Simulation summary

An ordered monolayer of the thiol C11H24OS (R-SH → RS* + ½ H2, R = 11-hydroxyundecyl) on bare Co(0001) (3.81 molecules per nm², 1 per cell) was studied in BEEF-vdW on rev-vdW-DF2 geometries (remark: not checked against measurements; uncertain by about 0.2 μB), where its m_spin(coated FM slab) − m_spin(uncoated FM slab) equals -0.5 μB per molecule.